DFT results

| Crystal | Symmetry | System | Functional | Remark | Defect formation energy [eV] |
|---|---|---|---|---|---|
| LaTiO3 | R-3c | neutral interstitial helium atom, 30-atom cell, from the pure elements | MACE-MPA-0 (machine-learned potential) | - | 0.49 |
| La14YAl | P4/mmm | neutral missing lanthanum atom (site 1 of 5), 32-atom cell, from the pure elements | PET-MAD-S 1.6 (machine-learned potential) | - | 1.02 |
| Sr2Bi2O2Te3 | C2/m | neutral missing tellurium atom (4-fold site), 27-atom cell, from the pure elements | SevenNet-l3i5 (machine-learned potential) | - | 1.33 |
| NbW3S6Se2 | P-6m2 | neutral selenium antisite on the tungsten site (site 2 of 2), 36-atom cell, from the pure elements | PET-OMAD-S (machine-learned potential) | doubtful: it includes the strain energy of another functional's geometry | 5.14 |
| Zr2NiAl8 | P4/mmm | neutral missing aluminum atom (site 3 of 3), 44-atom cell, from the pure elements | DFT-r2SCAN | doubtful | 1.44 |
| Y3Zn2Ga | P4/mmm | neutral yttrium antisite on the zinc site, 24-atom cell, from the pure elements | OFR2 | doubtful: it includes the strain energy of another functional's geometry | 2.03 |
| WRhPt14 | P4/mmm | neutral tungsten antisite on the platinum site (site 2 of 5), 32-atom cell, from the pure elements | DFT-r2SCAN | - | -0.06 |
| HgZn2SeTe2 | P1 | neutral missing selenium atom (site 1 of 2), 24-atom cell, from the pure elements | DFT-HSE06 | doubtful: it includes the strain energy of another functional's geometry | 2.09 |
| Mn2AgAl3 | P4/mmm | neutral missing aluminum atom (next to 4 Al and 8 Mn), 24-atom cell, from the pure elements | r2SCAN+rVV10 | doubtful: it includes the strain energy of another functional's geometry | 2.56 |
| Pt2S3Se | Pm | neutral Pt vacancy (next to 5 S and 1 Se), 24-atom cell, from the pure elements | rev-vdW-DF2 | doubtful: the cell, or its vacuum, may be too small for this result | 3.06 |
| Cu2HgSiSe2Te2 | Fmm2 | neutral missing silicon atom, 32-atom cell, from the pure elements | DFT (LDA) | doubtful: it includes the strain energy of another functional's geometry | 1.96 |
| Pt7Ag | Fm-3m | neutral missing platinum atom (next to 12 Pt), 32-atom cell, Ag-rich | DFT-PBEsol | - | 1.72 |
| Ni2Zr3Ge4 | C2/m | neutral missing zirconium atom (8-fold site), 27-atom cell, from the pure elements | DFT-r2SCAN | - | 2.47 |
| PbHfO3 | R3m | neutral missing oxygen atom, 35-atom cell, from the pure elements | AM05 | doubtful: it includes the strain energy of another functional's geometry | 5.16 |
| Cu2ZrSTe2 | P-1 | neutral zirconium antisite on the copper site (next to 1 Cu, 2 S, 2 Te and 2 Zr), 24-atom cell, from the pure elements | DFT (LDA) | doubtful: it includes the strain energy of another functional's geometry | -0.35 |
| MgTiNi4 | F-43m | neutral nickel antisite on the titanium site, 24-atom cell, from the pure elements | DFT (LDA) | doubtful: it includes the strain energy of another functional's geometry | 2.21 |